When Ba2FeNbO6 (barium ferroniobate) (space group P4/mmm) is calculated with PET-OMat-S (machine-learned potential) (remark: not the ground state; without LO-TO splitting), the maximum zone-center phonon frequency (no LO-TO splitting) is 658 1/cm. We ran PBE+D3(BJ) on Zn2Ga2S5 (space group P-3m1) and found that its formation energy from the elements is -0.64 eV/atom.